Computed values

At the r²SCAN+rVV10 shifted to the HSE06 gap level, ordered GeSe₀.₂₅S₀.₇₅ (space group P-1) shows a zero-frequency electronic refractive index of 3.31, an electronic dielectric constant of 10.9, a RI at 589 nm of 3.98, a Δn(λ → ∞) of 0.055, a Δn at 589 nm of 0.159 and a direct optical absorption onset E_onset at 1 μm⁻¹ of 2.06 eV.

At the r²SCAN shifted to the HSE06 gap + SOC level, SrYb(CN2)Cl2 (space group Cm) shows a zero-frequency electronic refractive index of 1.88, an electronic dielectric constant of 3.53, a RI at 589 nm of 1.97, a Δn(λ → ∞) of 0.228, a Δn at 589 nm of 0.251 and a direct optical absorption onset E_onset at 1 μm⁻¹ of 2.73 eV.

According to r²SCAN+rVV10 shifted to the HSE06 gap, CsCl₂F (space group P4/mmm) has a zero-frequency electronic refractive index of 1.73, an electronic dielectric constant of 3.00, a RI at 589 nm of 1.79, a Δn(λ → ∞) of 0.633, a Δn at 589 nm of 0.743 and a direct optical absorption onset E_onset at 1 μm⁻¹ of 4.53 eV.

At the r²SCAN shifted to the HSE06 gap level, LaScTcO₆ (space group C2) shows a zero-frequency electronic refractive index of 2.36, an electronic dielectric constant of 5.58, a RI at 589 nm of 2.15, a Δn(λ → ∞) of 0.093, a Δn at 589 nm of 0.565 and a direct optical absorption onset E_onset at 1 μm⁻¹ of 1.67 eV.

At the r²SCAN shifted to the HSE06 gap level, Ca₅Al₂Si₂N₈ (space group Pbcn) shows a zero-frequency electronic refractive index of 2.12, an electronic dielectric constant of 4.50, a RI at 589 nm of 2.18, a Δn(λ → ∞) of 0.028, a Δn at 589 nm of 0.038 and an Abbe number (ν_d) of 25.

According to r²SCAN shifted to the HSE06 gap, K₂LiV₅O₁₄·5H₂O (space group P-1) has a zero-frequency electronic refractive index of 1.97, an electronic dielectric constant of 3.90, a RI at 589 nm of 2.05, a Δn(λ → ∞) of 0.034, a Δn at 589 nm of 0.042 and an Abbe number (ν_d) of 17.

According to r²SCAN shifted to the HSE06 gap, Ca₃BN₃ (space group P6₃/m) has a zero-frequency electronic refractive index of 2.27, an electronic dielectric constant of 5.13, a RI at 589 nm of 2.44, a Δn(λ → ∞) of 0.346, a Δn at 589 nm of 0.496 and a direct optical absorption onset E_onset at 1 μm⁻¹ of 2.56 eV.

According to r²SCAN shifted to the HSE06 gap, Rb₂WF₈ (space group Imm2) has a zero-frequency electronic refractive index of 1.53, an electronic dielectric constant of 2.34, a RI at 589 nm of 1.54, a Δn(λ → ∞) of 0.034, a Δn at 589 nm of 0.035 and an Abbe number (ν_d) of 59.

At the r²SCAN+rVV10 shifted to the HSE06 gap level, RbTl₂GeS₃ (space group C2/m) shows a zero-frequency electronic refractive index of 2.46, an electronic dielectric constant of 6.04, a RI at 589 nm of 2.68, a Δn(λ → ∞) of 0.052, a Δn at 589 nm of 0.093 and a direct optical absorption onset E_onset at 1 μm⁻¹ of 2.52 eV.

At the r²SCAN+U+rVV10 shifted to the HSE06 gap level, Mn2BrCl3 (space group C2/m) shows a zero-frequency electronic refractive index of 1.85, an electronic dielectric constant of 3.43, a RI at 589 nm of 1.89, a Δn(λ → ∞) of 0.045, a Δn at 589 nm of 0.050 and an Abbe number (ν_d) of 37.

At the r²SCAN+rVV10 shifted to the HSE06 gap level, C12H18O5 (space group P-1) shows a zero-frequency electronic refractive index of 1.64, an electronic dielectric constant of 2.68, a RI at 589 nm of 1.66, a Δn(λ → ∞) of 0.144, a Δn at 589 nm of 0.160 and an Abbe number (ν_d) of 46.

According to r²SCAN shifted to the HSE06 gap, NH4KI2 (space group I41/amd) has a zero-frequency electronic refractive index of 1.71, an electronic dielectric constant of 2.92, a RI at 589 nm of 1.75, a Δn(λ → ∞) of 0.012, a Δn at 589 nm of 0.012 and an Abbe number (ν_d) of 26.